Simulation summary

When Ba2CuH6 in I4/mmm is calculated with rVV10, the mean density of states in a window of roughly ±0.2 eV centred on E$_F$ is 0.158 states/eV per atom.

When In$_5$Cu$_2$Ag in Cm, monoclinic (under biaxial strain of -2.4% in the (001) plane) is calculated with HSE06 hybrid DFT (remark: doubtful: the k-mesh, or the interpolation on it, may be too coarse), the mean density of states in a window of roughly ±0.2 eV centred on E$_F$ is 0.291 states/eV per atom.

When molybdenum(III) oxide in R$\bar{3}$c, rhombohedral is calculated with r2SCAN meta-GGA, the mean density of states in a window of roughly ±0.2 eV centred on E$_F$ is 0.141 states/eV per atom.

When InPt$_2$Pu$_2$ in P4/mbm, tetragonal is calculated with r2SCAN meta-GGA (remark: not the ground state), the mean density of states in a window of roughly ±0.2 eV centred on E$_F$ is 1.095 states/eV per atom, the spin polarization ratio near the Fermi energy is 46.09 % and the maximum spin magnetic moment on a single atom is 4.763 Bohr magnetons.

When InSnO$_4$ in I$\bar{4}$m2, tetragonal (under biaxial strain of -2.4% in the (110) plane) is calculated with r2SCAN+rVV10, the mean density of states in a window of roughly ±0.2 eV centred on E$_F$ is 1.066 states/eV per atom.

When Hg$_2$MgSe$_3$ in P$\bar{3}$m1, trigonal is calculated with HSE06 hybrid DFT, the mean density of states in a window of roughly ±0.2 eV centred on E$_F$ is 0.277 states/eV per atom.

We ran DFT (PBEsol) on sodium zinc antimonide in P4/nmm, tetragonal (under biaxial strain of -1.5% in the (001) plane) and found that its mean density of states in a window of roughly ±0.2 eV centred on E$_F$ is 0.101 states/eV per atom, its E$_{strain}$ is 2.762 meV/atom and its average in-plane stress (tensile positive) is -1.203 GPa.

We ran DFT (PBEsol) on AlRhZr in P$\bar{6}$2m, hexagonal and found that its mean density of states in a window of roughly ±0.2 eV centred on E$_F$ is 0.611 states/eV per atom.

When Ga$_4$V$_5$ in I4/mmm, tetragonal is calculated with rMS-RPBEl, the mean density of states in a window of roughly ±0.2 eV centred on E$_F$ is 0.483 states/eV per atom.

When Bi$_2$CoZr$_3$Hf$_3$ in P$\bar{6}$2m, hexagonal (under biaxial strain of +0.5% in the (0001) plane) is calculated with DFT (PBEsol), the mean density of states in a window of roughly ±0.2 eV centred on E$_F$ is 0.724 states/eV per atom, the E$_{strain}$ is 0.567 meV/atom and the average in-plane stress (tensile positive) is 1.097 GPa.

When Cu$_6$MnTa in P4/mmm, tetragonal (fixed TaMnNi$_6$ cell) is calculated with rVV10, the mean density of states in a window of roughly ±0.2 eV centred on E$_F$ is 1.016 states/eV per atom, the spin polarization ratio near the Fermi energy is -32.55 %, the maximum spin magnetic moment on a single atom is 3.478 Bohr magnetons and the μ$_{orb}$ of the most magnetic element is 0.013 Bohr magnetons.

When Hf5ZrRh4 in P4/mmm is calculated with optB88-vdW, the mean density of states in a window of roughly ±0.2 eV centred on E$_F$ is 0.780 states/eV per atom.